Formula & Symmetry & Functional & L* value & CIE a* & Yellowness (b*) & Chroma (C*$_{ab}$) \\
\hline
La2MgPd3As4 & P-4m2 & r2SCAN & 73 & 0.00 & -1 & 1 \\
Sr2PtZn4Ge3 & P-4m2 & r2SCAN & 76 & 4 & -5 & 7 \\
Zr$_{2}$TiPt$_{9}$ & P4/mmm, no. 123 & r2SCAN & 82 & -1 & 0.00 & 1 \\
Ca2Rh4Sn3Ge & P-4m2 & r2SCAN & 79 & 2 & 7 & 8 \\